bare m-HfO2(-111), band of the symmetric C-H stretch of CH3 bonded to Si (the lower in wavenumber of 2 such; one mode per cell) at the reacting site after the step SiMe2(NMe2)2 → SiMe2(NMe2)* + NMe2*, in-plane cell area of 1.3 nm²
functional: r2SCAN+rVV10
remark: the product may have lower forms
mean bond length ⟨r⟩ of the stretching bonds: 1.099 Å
Cartesian interatomic force constant along the bond: 29.0 eV/Å²

Si(100)-(2×1), with one OH and one H on each dimer, and every OH on the same side of the row, band of the O-H stretch of OH bonded to Si (one mode per cell) at the reacting site after the step O-H* + O-MoO2Cl* → (O)2MoO2* + HCl (earlier: MoO2Cl2 binds at O-H and loses Cl as HCl), 1.2 nm² cell
functional: r2SCAN+rVV10
remark: the product may have lower forms
mean bond length ⟨r⟩ of the stretching bonds: 0.962 Å
Cartesian interatomic force constant along the bond: 49.5 eV/Å²

hydroxylated α-cristobalite SiO2(101) (single silanols, 4.9 OH/nm²), band of the symmetric C-H stretch of CH3 bonded to N (4 modes per cell) at the reacting site after the step Hf-O-H* + SiH(NMe2)3 → Hf-O-SiH(NMe2)2* + HNMe2 (earlier: HfCl4 binds at O-H and loses Cl as HCl, then H2O replaces the grafted group's Cl with OH, releasing HCl (three times)), in-plane cell area of 1.6 nm²
functional: PBEsol
remark: the product may have lower forms
mean bond length ⟨r⟩ of the stretching bonds: 1.108 Å

bare Mo(110), band of the antisymmetric Mo-O stretch of O bonded to three Mo (the higher in wavenumber of 2 such; one mode per cell) at the reacting site after the step OH* → O* + H* (earlier: OH is adsorbed alone), 1.1 nm² cell
functional: r2SCAN+rVV10
remark: the product may have lower forms
mean bond length ⟨r⟩ of the stretching bonds: 2.045 Å
Cartesian interatomic force constant along the bond: 7.7 eV/Å²

β-Si3N4(0001) with 6.0 NH2/nm² and 6.0 NH/nm², band of the antisymmetric Si-N stretch of N bonded to Hf and two Si (one mode per cell) at the reacting site before the step N-HfCl2(NH2)* + NH3 → N-HfCl(NH2)2* + HCl (earlier: HfCl4 binds at N-H and loses Cl as HCl, then NH3 replaces the grafted group's Cl with NH2, releasing HCl), in-plane cell area of 1.5 nm²
functional: r2SCAN+rVV10
mean bond length ⟨r⟩ of the stretching bonds: 1.697 Å
Cartesian interatomic force constant along the bond: 20.2 eV/Å²
relative weight of the specified vibration in the band: 69 %

bare tungsten (110) substrate, band of the antisymmetric W-O stretch of O bonded to three W (2 modes per cell) at the reacting site after the step MoO2Cl2 → MoOCl2* + O*, in-plane cell area of 1.1 nm²
functional: rev-vdW-DF2
remark: the product may have lower forms
mean bond length ⟨r⟩ of the stretching bonds: 2.081 Å